compound & space group & system & method & remark & result & experiment \\
\hline
Mg4 Se1 Te3 & #25 & temperature: 600, bands: hse06, carriers: holes, doping: 19 & r²SCAN's bands fitted to HSE06's (with spin-orbit coupling) & - & band gap of the bands used, in HSE06 with spin-orbit coupling 2.74 eV & - \\
SiSe2 & I-42d & - & HSE06, with r²SCAN's spin-orbit correction & - & theoretical band gap in the photodiode 3.36 eV & - \\
half-Heusler TaRuSb & - & - & AMSET without the carriers' screening of phonons (r²SCAN's bands fitted to HSE06's, with spin-orbit coupling) & - & mobility of holes at 600 K by AMSET 35 cm²/(V s); peak power factor with holes at 600 K by AMSET 74.3 μW/(cm K²); Seebeck coefficient with 10¹⁹ holes per cm³ at 600 K by AMSET 482 μV/K; peak figure of merit with holes at 600 K for an assumed lattice 1.55; mobility of holes at 600 K by AMSET along the second-best axis 35 cm²/(V s); rate at which polar phonons scatter holes in the pure crystal at 600 K 64.5 per ps & - \\
Hg1 Mg1 P4 Si2 & #82 & - & DFT-HSE06 & - & theoretical least direct gap 2.22 eV & - \\
Al3 Ni2 Y5 & #63 & - & DFT-r2SCAN & - & volume 22.9 Å³ per atom & - \\
Cd1 Mg1 Te2 & #115 & - & r²SCAN+rVV10 & - & volume 34.0 Å³ per atom & - \\
Al1 Tc1 Ti2 & #225 & - & DFT-r2SCAN & - & net moment 0.00 μB per atom & - \\
ErMnO3 & Pnma & - & r²SCAN+U & - & bulk modulus 181 GPa & - \\
Zn4Te3S & P-43m & - & DFT-r2SCAN & - & energy of formation -0.62 eV per atom & - \\
LiMgInO3 & Imm2 & - & Boltzmann equation in r²SCAN & - & share of the lattice thermal conductivity that is tunnelling between modes at 300 K by the Boltzmann equation in r2SCAN 5.60 %; ratio of the best direction's lattice thermal conductivity to the worst's at 300 K by the Boltzmann equation in r2SCAN 1.68; lattice thermal conductivity in its worst direction at 300 K by the Boltzmann equation in r2SCAN 5.56 W/(m K); mean width of the phonons, as a share of their frequency, at 300 K by the Boltzmann equation in r2SCAN 4.03 %; mean lattice thermal conductivity in r2SCAN at 300 K 7.8 W/(m K) & - \\
Al1 C2 Li1 O6 & #148 & - & Boltzmann equation in r²SCAN+U & - & share of the lattice thermal conductivity that is tunnelling between modes at 300 K by the Boltzmann equation in r2SCAN+U 3.70 %; ratio of the best direction's lattice thermal conductivity to the worst's at 300 K by the Boltzmann equation in r2SCAN+U 3.04; lattice thermal conductivity in its worst direction at 300 K by the Boltzmann equation in r2SCAN+U 4.69 W/(m K); mean width of the phonons, as a share of their frequency, at 300 K by the Boltzmann equation in r2SCAN+U 2.36 %; mean lattice thermal conductivity at 300 K by the Boltzmann equation in r2SCAN+U 11.08 W/(m K); mean lattice thermal conductivity in r2SCAN+U at 300 K in grains of 20 nm 5.71 W/(m K) & - \\
Ba5Ga5Bi & P-6m2 & - & DFT-r2SCAN & - & net moment 0.00 μB per atom & - \\
Al1 As8 Ga7 & #216 & - & Boltzmann equation in r²SCAN & - & ratio of the best direction's lattice thermal conductivity to the worst's at 300 K by the Boltzmann equation in r2SCAN 1.00; lattice thermal conductivity in its worst direction at 300 K by the Boltzmann equation in r2SCAN 33.20 W/(m K); mean width of the phonons, as a share of their frequency, at 300 K by the Boltzmann equation in r2SCAN 0.40 %; mean lattice thermal conductivity at 300 K by the Boltzmann equation in r2SCAN 33.20 W/(m K) & - \\
Be1 F4 K2 & #62 & - & r²SCAN+rVV10 & - & shear modulus 21 GPa; Young's modulus 54 GPa & - \\
O4 Y2 & #12 & - & DFT-HSE06 & - & lattice thermal conductivity in its best direction at 300 K by the Boltzmann equation in HSE06 17.86 W/(m K) & - \\
Cu4 In1 Mg1 & #216 & - & G0W0 from r²SCAN & - & lifetime of electrons at 2 eV by G0W0 19.3 fs; inelastic mean free path of electrons at 2 eV by G0W0 14.1 nm; inelastic mean free path of electrons at 5 eV by G0W0 3.66 nm; lifetime of holes at 2 eV by G0W0 12.3 fs; inelastic mean free path of holes at 2 eV by G0W0 1.6 nm & - \\
In1 Mn7 N2 & #123 & (001)-oriented surface & DFT-r2SCAN & - & surface energy 1.08 J/m² & - \\
Ba3Cr2Se6 & R-3c & - & DFT-r2SCAN & without scattering by spins & lattice thermal conductivity along a at 300 K by the Boltzmann equation in r2SCAN 1.13 W/(m K); lattice thermal conductivity along b at 300 K by the Boltzmann equation in r2SCAN 1.13 W/(m K); lattice thermal conductivity along c at 300 K by the Boltzmann equation in r2SCAN 1.51 W/(m K); mean lattice thermal conductivity with one isotope of each element at 300 K by the Boltzmann equation in r2SCAN 1.27 W/(m K); lattice thermal conductivity in its best direction at 300 K by the Boltzmann equation in r2SCAN 1.51 W/(m K) & - \\
N2 S1 Sc3 & #164 & - & DFT-r2SCAN & - & bulk modulus 165 GPa & - \\
O5 Sn2 W1 & #14 & - & HSE06+D3 & - & energy of formation -1.68 eV per atom & - \\
Mg4 Mn1 Se5 & #82 & - & r²SCAN+rVV10 & - & density 3.52 g/cm³; energy above competing phases 31 meV/atom; cohesive energy 3.76 eV/atom & - \\
Cr1 Se4 Ti2 & #12 & - & Meep, on r²SCAN & - & wire-grid extinction ratio at 365 nm 20.0 dB; wire-grid transmittance at 365 nm 69 % & - \\
Ba1 In2 Ni1 & #63 & - & DFT-r2SCAN & - & energy of formation -0.40 eV per atom & - \\
KNa2BN2 & I4/mmm & - & G0W0 with the Bethe-Salpeter equation (from r²SCAN) & estimated for the indirect exciton, with the direct one at 3.82 eV & theoretical optical gap by G0W0 and the Bethe-Salpeter equation 3.43 eV & - \\
La2Pd15Au2 & R-3m & - & DFT-r2SCAN & - & density 11.42 g/cm³; energy above competing phases 24 meV/atom; cohesive energy 4.39 eV/atom; states at Fermi level 1.04 per eV per atom & - \\
ZrNbPt6 & P4/mmm & - & DFT-PBEsol & - & bulk modulus 264 GPa & - \\
cubic K$_2$SiH$_6$ & - & - & r²SCAN+rVV10 & - & shear modulus 14 GPa; Young's modulus 34 GPa & - \\
BiTaO4 & Pnna & - & r²SCANh, of the electrons alone, at long wavelengths & - & birefringence 0.054; refractive index 2.247 & - \\
B4 Cs2 O9 Si1 & #5 & (100)-oriented surface & DFT-r2SCAN & - & surface energy 0.65 J/m² & - \\
Sb3O4Cl & P2/c & - & r²SCAN+rVV10 & - & energy of formation -1.42 eV per atom & - \\
β-Mg$_3$As$_2$ & - & - & DFT-HSE06 & - & theoretical least direct gap 1.75 eV & Mg3As2 (cubic, Ia-3): band gap 2.6 eV \\
PuNi3-type ThFe$_3$ & #166 & - & DFT-r2SCAN & - & net moment 1.63 μB per atom & saturation moment per atom 1.03 μB (PuNi3 type, 0 K) \\